At the GGA-PBEsol level, In2PAs in P-4m2 (+0.5% biaxial strain in the (001) plane) shows an E_strain of 0.234 meV/atom and a ⟨σ_∥⟩ (tension positive) of 0.405 GPa.

At the PET-OMat-S (machine-learned potential) level, InGa3N4 in P63mc (+2.25% shear strain between [1-100] and [0001]) shows an E_strain of 1.638 meV/atom and a shear stress of 1.799 GPa.

According to PET-MAD-S 1.6 (machine-learned potential), magnesium selenate (MgSeO4) in Cmcm, orthorhombic (biaxially strained by +3% in the (001) plane) has an E_strain of 12.95 meV/atom and a ⟨σ_∥⟩ (tension positive) of 5.508 GPa.

According to PET-OMat-S (machine-learned potential), a nanosheet of HfSe2SnTe2 (ΔL/L_0 = +4% along the in-plane direction orthogonal to a shortest lattice vector, other dimensions clamped) has an E_strain of 3.174 meV/atom and a uniaxial stress (tension positive) of 0.470 N/m.

At the GGA-PBEsol level, NbO5Ta in P21/m, monoclinic (under uniaxial strain of -3.6% in the [010] direction, other dimensions fixed) (remark: doubtful) shows an E_strain of 20.88 meV/atom.

According to MACE-MPA-0 (machine-learned potential), MoN8Nb7 in Pmm2, orthorhombic (biaxially strained by +1.6% in the (010) plane) has an E_strain of 7.862 meV/atom and a ⟨σ_∥⟩ (tension positive) of 7.241 GPa.

According to Buckingham (force field), TiO2 in P6222 (+3% shear strain between [1-100] and [11-20]) has an E_strain of 0.757 meV/atom and a shear stress of 0.378 GPa.

At the PET-OMAD-S (machine-learned potential) level, Ba2LaTaO6 in R-3 (+1.5% biaxial strain in the (0001) plane) shows an E_strain of 4.865 meV/atom and a ⟨σ_∥⟩ (tension positive) of 3.238 GPa.

At the GGA-PBEsol level, costibite (cobalt antimony sulfide) (biaxially strained by -3% in the (100) plane) shows an E_strain of 26.52 meV/atom and a ⟨σ_∥⟩ (tension positive) of -8.968 GPa.

At the PET-OMat-S (machine-learned potential) level, ReO3-type tungsten trioxide (biaxially strained by +3% in the (001) plane) shows an E_strain of 45.73 meV/atom and a ⟨σ_∥⟩ (tension positive) of 15.62 GPa.

At the GGA-PBEsol level, BaO6SnZr2 in Pmm2, orthorhombic (biaxially strained by +1% in the (001) plane) shows an E_strain of 2.146 meV/atom and a ⟨σ_∥⟩ (tension positive) of 2.358 GPa.

At the MACE-MPA-0 (machine-learned potential) level, MgZn in P63/mmc, hexagonal (+2.4% [0001] uniaxial strain) shows an E_strain of 1.318 meV/atom and a uniaxial stress σ (positive in tension) of 0.959 GPa.

At the PBE+D3(BJ) level, cubic strontium fluoride (biaxially strained by +1.6% in the (110) plane) shows an E_strain of 3.467 meV/atom and a ⟨σ_∥⟩ (tension positive) of 2.057 GPa.

At the GFN1-xTB (tight binding) level, Si5CGe4 in I-4m2 (+2% biaxial strain in the (001) plane) shows an E_strain of 6.996 meV/atom and a ⟨σ_∥⟩ (tension positive) of 2.773 GPa.

At the PET-OMAD-S (machine-learned potential) level, Ag3Cu3Sn2 in Pmm2, orthorhombic (under biaxial strain of +2% in the (001) plane, other dimensions fixed) shows an E_strain of 7.967 meV/atom and a ⟨σ_∥⟩ (tension positive) of 3.822 GPa.

At the PET-OMAD-S (machine-learned potential) level, AgAl3Ni in P3m1, trigonal (biaxially strained by +2.4% in the (0001) plane) shows an E_strain of 12.23 meV/atom and a ⟨σ_∥⟩ (tension positive) of 5.117 GPa.